Formula & System & Method & Remark & Fermi level above the amorphous ZrO$_{2}$ VBM at which charge states +6 and +2 have equal formation energy [eV] \\
\hline
oxygen-vacancy–sulfur complex near the interface of an amorphous ZrO$_{2}$ film on amorphous Al$_{2}$O$_{3}$ & 0.1 Å into the a-Al$_{2}$O$_{3}$ from interface 1 & r2SCAN & one site in one model; the passivant doesn't stay bonded at the defect; includes a wider rearrangement of the stack; an unsure charge correction; the same calculation in HSE06 missed its lab check & 1.17 \\